Computed values

trigonal ZrTiSnS6 (No. 156), neutral Ti-site vacancy (V_Ti), supercell size: 36 atoms
functional: r2SCAN+rVV10
remark: doubtful: the moment doesn't fit the electron count, so bands are partly filled on this k-mesh
net spin moment of the cell: 0.667 μB
largest spin moment on one atom: 0.125 μB

3R-CuGaO2, Hg dopant on a Ga site (Hg_Ga), dopant: Hg, 25%
functional: DFT-r2SCAN
remark: doubtful: the moment doesn't fit the electron count, so bands are partly filled on this k-mesh
net spin moment of the cell: 0.776 μB
largest spin moment on one atom: 0.123 μB

triclinic MgAuF5 (No. 2), neutral Au-site vacancy (V_Au), supercell size: 28 atoms
functional: WC
net spin moment of the cell: 1 μB
largest spin moment on one atom: 0.535 μB

orthorhombic AgAlO2 (No. 33), Ni dopant on an Al site (Ni_Al), 1 out of 8
functional: DFT (LDA)
net spin moment of the cell: 2.999 μB
largest spin moment on one atom: 1.775 μB

ScAlO3 perovskite (No. 62), Mo dopant on an Al site (Mo_Al), 1 out of 8
functional: DFT-PBEsol
net spin moment of the cell: 3 μB

tetragonal La2Mo2O7 (No. 141), Se dopant on an O site (Se_O) (next to 2 Mo), 1 out of 28
functional: HISS
net spin moment of the cell: 16 μB
largest spin moment on one atom: 1.380 μB

tetragonal GaBP2 (No. 115), Si dopant on a P site (Si_P), 1 out of 16
functional: DFT (LDA)
remark: doubtful
net spin moment of the cell: 0.158 μB
largest spin moment on one atom: 0.016 μB

orthorhombic Cd3ZnS2Te2 (No. 25), neutral Cd-site vacancy (V_Cd) (next to 4 Te), supercell size: 32 atoms
functional: TASK
remark: doubtful: the moment doesn't fit the electron count, so bands are partly filled on this k-mesh
net spin moment of the cell: 0.667 μB
largest spin moment on one atom: 0.155 μB